{"compound": "Ba₄H₄AtCl₃", "space_group": "I4mm", "method": "r²SCAN", "conduction-band effective mass [m_0]": 0.57}
{"compound": "TlScCdF₆", "space_group": "P312", "method": "DFT-LDA", "remark": "doubtful: it relaxed to a cell whose proportions differ from the given one's by over 8%", "conduction-band effective mass [m_0]": 0.69}
{"compound": "CaAsH", "space_group": "P2₁/m", "method": "r²SCAN", "conduction-band effective mass [m_0]": 0.40}
{"compound": "PbZnSeTe", "space_group": "Cc", "method": "AK13", "conduction-band effective mass [m_0]": 0.37}
{"compound": "CsKRb2Mg4As4", "space_group": "I4mm", "method": "GGA-PBEsol", "conduction-band effective mass [m_0]": 0.14}
{"compound": "FrCsAgGaF₆", "space_group": "F-43m", "method": "r2SCAN+D3(BJ)-ATM", "conduction-band effective mass [m_0]": 0.44}
{"compound": "RaAuSeF", "space_group": "P4/nmm", "method": "HSE", "conduction-band effective mass [m_0]": 0.23}
{"compound": "Ca₂CrSbO₆", "space_group": "C2/m", "method": "HSE", "conduction-band effective mass [m_0]": 0.83}
{"compound": "CuAl₃As₂S₂", "space_group": "P-4m2", "method": "DFT-LDA", "conduction-band effective mass [m_0]": 0.21}
{"compound": "B₃PAsSb", "space_group": "P3m1", "method": "GGA-PBEsol", "conduction-band effective mass [m_0]": 0.31}
{"compound": "Ga₅P₂As₂Sb", "space_group": "R3m", "method": "HSE", "conduction-band effective mass [m_0]": 0.09}
{"compound": "MgZn4S5", "space_group": "I-4", "method": "mTASK", "conduction-band effective mass [m_0]": 0.28}
{"compound": "AgScSO₅", "space_group": "C2/c", "method": "r²SCAN", "conduction-band effective mass [m_0]": 0.60}
{"compound": "Y₂S₂BrI", "space_group": "Pmm2", "method": "r2SCAN+D3(BJ)", "conduction-band effective mass [m_0]": 0.72}
{"compound": "SnGe₄Se₄Te", "space_group": "R3m", "method": "HSE", "conduction-band effective mass [m_0]": 0.24}
{"compound": "BeAlSiPN₂", "space_group": "Cc", "method": "GGA-PBEsol", "conduction-band effective mass [m_0]": 0.55}
{"compound": "CaZn₃Se₃Te", "space_group": "R3m", "method": "AM05", "conduction-band effective mass [m_0]": 0.13}
{"compound": "MgPdO₃", "space_group": "P6₃22", "method": "HSE", "remark": "doubtful", "conduction-band effective mass [m_0]": 1.33}
{"compound": "Sr₂ScAuO₆", "space_group": "Fm-3m", "method": "HSE", "remark": "doubtful", "conduction-band effective mass [m_0]": 0.54}
{"compound": "RbZnGaBr₆", "space_group": "P312", "method": "r2SCAN+D3(BJ)+SOC", "conduction-band effective mass [m_0]": 0.70}
{"compound": "In2Ga2STe3", "space_group": "Pm", "method": "rVV10", "remark": "doubtful: the gap is so narrow that the bands may be inverted", "conduction-band effective mass [m_0]": 0.31}
{"compound": "AgHg₂GaSe₂S₂", "space_group": "Cm", "method": "HSE", "conduction-band effective mass [m_0]": 0.13}
{"compound": "BaSrZn₂O₄", "space_group": "Pmn2₁", "method": "DFT-LDA", "conduction-band effective mass [m_0]": 0.32}
{"compound": "Li₂GaVO₄", "space_group": "I-4", "method": "HSEsol", "conduction-band effective mass [m_0]": 0.93}